Computed values

| crystal | system | theory | remark | result |
|---|---|---|---|---|
| elementary step hfac* + CH3OH* → H(hfac)* + CH3O* over Ru(0001) | Hhfac: hexafluoroacetylacetone (enol), hfac: hexafluoroacetylacetonate | harmonic transition-state theory on rev-vdW-DF2 | this method missed its lab check on barriers; a lower minimum lies just before the saddle | log10 of the forward rate constant in s⁻¹ (200 °C, per site at unit coverages) 12.0; log10 of the forward rate constant in s⁻¹ (300 °C, per site at unit coverages) 11.9; log10 of the forward rate constant in s⁻¹ (400 °C, per site at unit coverages) 11.8 |
| elementary step *CH3C(O)2CHC(CH3)O → *acac + *O over Mo(110) | acac: acetylacetonate | harmonic transition-state theory on RPBE//rev-vdW-DF2 | - | log10 of the forward rate constant in s⁻¹ (200 °C) 12.8; log10 of the forward rate constant in s⁻¹ (300 °C) 12.9; log10 of the forward rate constant in s⁻¹ (400 °C) 12.9; log10 of the backward rate constant in s⁻¹ (300 °C, per site at unit coverages) -0.6 |